With r2SCAN+D3(BJ), we obtain for zinc hexafluorostannate (ZnSnF6) (space group R-3) (+3% biaxial strain parallel to (0001), zero out-of-plane strain) a one-third of the trace of the high-frequency dielectric tensor of 2.193, an isotropically averaged refractive index n(λ → ∞) of 1.481 and a birefringence (ne − no) of 0.010.
Calculations on ordered AlP0.75Sb0.25 (space group R3m) (ε_[0001] = +1.2%, uniaxial) with r²SCAN yield an energy difference ΔE with respect to the unstrained lattice of 1.465 meV atom⁻¹ and a stress along the uniaxial loading direction (positive for tension) of 1.738 GPa.